Simulation summary

Task: estimate the r²SCAN+rVV10 result for an F atom (in F5W; bonded to W) of the adsorbed product of the step WF6 → WF5* + F* on clean (100) surface of TiN (at a coverage of 0.86/nm²) (remark: the program warned about the relaxation's electronic state; the product may have lower forms).
Answer: d(F–W) 1.88 angstrom and vertical offset Δz from the highest non-H atom of the pre-adsorption surface 3.9 angstrom